According to r²SCAN, a dilute Fe solute in Ti7TaC8 in Fm-3m (remark: it replaces Ta) has a heat of solution at saturation of 2.07 eV, a change of volume of -5.2 Å³ per solute atom and a solute moment of 2.2 μB.
According to r²SCAN, Cr at infinite dilution in chi-WCo<sub>3</sub> (remark: it replaces W) has a heat of solution at saturation of 0.69 eV, a change of volume of -2.0 Å³ per solute atom and a solute moment of 2.0 μB.
According to r²SCAN, the (010) surface of Ca3Ru2O7 in P2/c (ending in 2 O over 2 O and 2 Ca) has a moment within spheres of topmost atoms (Ru) of 1.08 μB.
According to r2SCAN+rVV10, the (11-1) surface of AsTeSe4 in C2/m (ending in half a plane of Se over Se) has a work function of 5.24 eV.
At the r2SCAN with HSE06 band edges level, carbon incorporated on the oxygen sublattice in monoclinic NaNO in P2<sub>1</sub>/c (4e site (0.27, 0.55, 0.18), in equilibrium with the decomposition products of the host) shows a formation energy with Fermi level at valence band top (charge +2) of 5.97 eV, a formation energy with Fermi level at valence band top (charge +1) of 6.27 eV, a formation energy with Fermi level at valence band top (charge 0) of 7.61 eV, a formation energy with Fermi level at valence band top (charge -1) of 11.38 eV and a formation energy with Fermi level at valence band top (charge -2) of 16.51 eV.
According to r²SCAN, a (100)-oriented surface of tetragonal lanthanum copper oxyselenide (LaCuOSe) in P4/nmm (LaCuOSe-terminated, with LaCuOSe beneath) has a tensile surface stress averaged over directions of 0.2 N/m.
According to r2SCAN+rVV10 with HSE06 band edges, a cadmium vacancy in rhombohedral ordered Cd<sub>0.8</sub>Zn<sub>0.2</sub>Se in R3m (3a site at x = 0, y = 0, z = 0.2, growth conditions giving the lowest defect formation energy) has a formation energy with Fermi level in mid gap of 1.45 eV.
According to HSE, a (01-12)-oriented surface of rhombohedral Gd<sub>2</sub>(C<sub>3</sub>H<sub>2</sub>O<sub>6</sub>)<sub>3</sub>·6H<sub>2</sub>O in R32 (terminated by O (out of HO), with H (out of HO) and CHO beneath, from the bulk band edges) has an ionization energy of 7.88 eV.
According to r2SCAN+rVV10, a random mixed crystal of Sn<sub>0.756</sub>Ca<sub>0.244</sub>Te in Fm-3m has a formation energy of -0.66 eV/atom.
At the r2SCAN+rVV10 level, a random mixed crystal of SnSeTe (Te content 90%) in Pnma shows a mean nearest neighbour distances (Sn–Se) of 2.78 Å and a mean nearest neighbour distances (Sn–Te) of 2.97 Å.
At the r2SCAN+U level, the (010) surface of Y2CoRuO6 in P21/c (ending in 2 O over Y, from the bulk band edges) shows an ionization energy of 4.71 eV.
At the r2SCAN with HSE06 band edges level, interstitial Al in monoclinic GaAlO3 in C2/m (in the growth that favours it most) (remark: further charges may be stable) shows a formation energy with Fermi level in mid gap of 2.69 eV.
According to r²SCAN, a neutral oxygen vacancy in M-LiTa<sub>3</sub>O<sub>8</sub> (at (0.15, 0.05, 0.06), Wyckoff 8f, μ_O at the O-rich limit) has a unrelaxed formation energy of 6.44 eV and a change of net moment of 0.0 μB.
At the r²SCAN level, a (101)-oriented surface of tetragonal Sc<sub>11</sub>Si<sub>10</sub> in I4/mmm (Sc-terminated, with 2 Si beneath and, on the other side, terminated by 2 Sc, with 2 Si beneath) shows a mean surface energy of 1.43 J/m² and a mean tensile surface stress averaged over directions of 1.7 N/m.
At the r²SCAN level, a neutral selenium vacancy in rhombohedral Ag<sub>3</sub>NSeO<sub>3</sub> in R3c (at the Se-rich extreme) shows a change of net moment of 0.0 μB.
According to r²SCAN, a (101)-oriented surface of L10 CoPt in P4/mmm (CoPt-terminated, with CoPt beneath) has a tensile surface stress averaged over directions of 2.5 N/m.
According to r²SCAN, a (010)-oriented surface of monoclinic La<sub>3</sub>RuSi<sub>3</sub> in C2/m (La<sub>3</sub>RuSi<sub>3</sub>-terminated, with La<sub>3</sub>RuSi<sub>3</sub> beneath) has a work function of 3.21 eV.
According to r²SCAN, a (001)-oriented surface of tetragonal AgCu<sub>2</sub>AsS<sub>4</sub> in I-42m (terminated by half a plane of Cu, with 2 S beneath) has a tensile surface stress averaged over directions of 0.0 N/m.
According to HSE, aluminum incorporated on the zinc sublattice in triclinic Cu<sub>2</sub>ZnSnSe<sub>3</sub>S in P1 has a transition level above valence band (+1/0) of 0.91 eV and a transition level below conduction band (+1/0) of 0.00 eV.
According to r²SCAN, a single Ba ↔ Ni site swap in tetragonal BaNi<sub>2</sub>P<sub>4</sub> in I4/mmm (charge: 0) (remark: ends as another defect, in which an exchanged atom lies far from the site that it was given) has an energy to exchange two nearby atoms of 5.35 eV.
According to r²SCAN, a random mixed crystal of Ni<sub>0.75</sub>Zn<sub>0.25</sub>Pt in P4/mmm has a formation energy of -0.25 eV/atom.
According to r²SCAN, the (100) surface of MnRh in Pm-3m (ending in Mn over Rh and, on the other side, ending in Rh over Mn) has a mean surface energy of 2.15 J/m² and a mean tensile surface stress averaged over directions of 1.8 N/m.
At the DD-RSH-CAM level, an oxygen vacancy in N-niobium(V) oxide (Wyckoff site 4i, x = 0.3, y = 0, z = 0.78) (remark: further charges may be stable; By its imaginary polar vibration the perfect crystal would distort at 0 K, and these numbers are for the undistorted form) shows a zero phonon line (hole capture at charge +1) of 3.01 eV, a relaxation energy (hole capture at charge +1) of 1.20 eV, a mean phonon energy (hole capture at charge +1) of 86 meV, a lower bound on the Huang Rhys factor (hole capture at charge +1) of 14.0, a classical barrier to nonradiative capture (hole capture at charge +1) of 0.68 eV and an emission peak if radiative (hole capture at charge +1) of 1.81 eV.
At the r²SCAN level, a (001)-oriented surface of monoclinic Ba<sub>2</sub>InSn in P2<sub>1</sub>/m (Ba-terminated, with Sn beneath, from the bulk band edges) shows an ionization energy of 1.91 eV.